DFT results

Mg₂YSbO₆ (R3̄), same cell size and shape as Mg₂BiSbO₆
functional: GGA-PBEsol
static relative permittivity: 13.8

Sc2NS (P63/mmc)
functional: HSE06
remark: doubtful: it includes the strain energy of another functional's geometry
formation enthalpy: -2.04 eV atom⁻¹

MgZn₂S₃ (P4̄m2)
functional: r²SCAN+D3(BJ)
volume: 20.2 Å^3/atom

zircon-type hafnium silicate, +2% biaxial strain in (100), no Poisson relaxation
functional: PET-MAD-S 1.6 (machine-learned potential)
E(ε) − E(0): 15.64 meV per atom
mean in-plane stress σ_∥ (positive = tensile): 11.12 GPa

CaMn₂As₂ (P3̄m1), +2% (0001) biaxial strain
functional: r²SCAN
remark: not the ground state; without LO-TO splitting
highest phonon wavenumber at q = 0 (without LO–TO splitting): 209 cm-1

K₄ZnNiSe₄ (C2/m)
functional: LAK
remark: doubtful
hole effective mass m_h* harmonically averaged over directions: 0.666 m0

BaSrTe2 (R-3m)
functional: r²SCAN+D3(BJ)-ATM
static relative permittivity: 10.8

FeCu₂Ga₄ (I4/mmm), -3% biaxial strain in (100), no Poisson relaxation
functional: GGA-PBEsol
calculated band-gap energy: 0.00 eV

ZrAu₄Zn₃ (P4/mmm)
functional: r²SCAN+SOC
near-Fermi-level density of states (DOS, window half-width ≈ 0.2 eV): 0.467 states/eV per atom

In₂AlP₃ (C222₁)
functional: GFN1-xTB (tight binding)
remark: doubtful: the cell isn't fully relaxed
volume: 24.6 Å^3/atom

silicon-III, P = 2 GPa
functional: GGA-PBEsol
bulk elastic modulus: 100 GPa
observed: Si (Si-III (bc8), Ia-3): bulk modulus = 117 GPa (pressure derivative fixed at 5, compression)

InGa₂P₃ (C2/m)
functional: BLYP
remark: doubtful: it includes the strain energy of another functional's geometry
formation enthalpy: -0.24 eV atom⁻¹

Eu₄SeTe₃ (R3̄m)
functional: r²SCAN+SOC
calculated band-gap energy: 0.00 eV

Si₇Ge₉ (P3m1), uniaxial strain ∥ [0001]: +0.8%
functional: HSE06
calculated band-gap energy: 0.74 eV

CaBr₂ (calcium bromide) (Fm3̄m)
functional: HSE06
formation enthalpy: -2.19 eV atom⁻¹
observed: CaBr2 (Pnnm): formation enthalpy = -682.8 kJ/mol, or -2.359 eV/atom

B₇N₄As₃ (I4̄m2)
functional: PET-OMat-S (machine-learned potential)
bulk elastic modulus: 218 GPa

Nb₃W₂Mo (P2/m)
functional: GGA-PBEsol
frequency of the lowest Γ-point optical mode (negative values denote imaginary frequencies): 106.6 cm-1

Ni₇Cu (Fm3̄m)
functional: r²SCAN
near-Fermi-level density of states (DOS, window half-width ≈ 0.2 eV): 1.093 states/eV per atom
near-E_F spin polarization: -75.83 %
largest on-site spin moment: 0.780 μ_B

PdF₄ (palladium tetrafluoride) (Fdd2)
functional: HSE06
calculated direct band gap: 2.983 eV

CaMg₅Se₆ (C2/m), -0.5% (100) biaxial strain
functional: HSE06
calculated band-gap energy: 3.04 eV

BaWAs3 (C2/m)
functional: TASK
near-Fermi-level density of states (DOS, window half-width ≈ 0.2 eV): 0.315 states/eV per atom

ZnHgTe₂ (P3m1), +3% biaxial strain in (112̄0), no Poisson relaxation
functional: GGA-PBEsol
remark: without LO-TO splitting
highest phonon wavenumber at q = 0 (without LO–TO splitting): 164 cm-1

KLiS (P6̄m2)
functional: GGA-PBEsol
average electron effective mass: 0.34 m0

Mg₂Cu₃S₄Te (R3m)
functional: HSE06
near-Fermi-level density of states (DOS, window half-width ≈ 0.2 eV): 0.504 states/eV per atom

MnPtNi2 (P4/mmm)
functional: SevenNet-0 (machine-learned potential)
bulk elastic modulus: 128 GPa

SiBr3 (R-3), at 1 GPa
functional: GW (G0W0@HSE06)
calculated direct band gap: 7.056 eV

Ti₄TaCo₃ (P4/mmm)
functional: HSE06
calculated band-gap energy: 0.00 eV

HfNi₆Sb (P4/mmm)
functional: LDA
near-Fermi-level density of states (DOS, window half-width ≈ 0.2 eV): 0.454 states/eV per atom

Li₂ZnSi (F4̄3m)
functional: GGA-PBEsol
frequency of the lowest Γ-point optical mode (negative values denote imaginary frequencies): 226.9 cm-1

Ga₂Al₂N₃Sb (Cm)
functional: LDA
formation enthalpy: -0.53 eV atom⁻¹

InSb₂O₄Br (P4/mmm)
functional: r²SCAN
formation enthalpy: -1.45 eV atom⁻¹

Ag (silver), +1.6% strain along [111], no Poisson relaxation
functional: AM05
(ρλ)_ab: 8.425 10⁻¹⁶ Ω m²
c-axis resistivity–mean free path product: 8.522 10⁻¹⁶ Ω m²
E(ε) − E(0): 2.117 meV per atom
uniaxial stress (tension positive): 2.906 GPa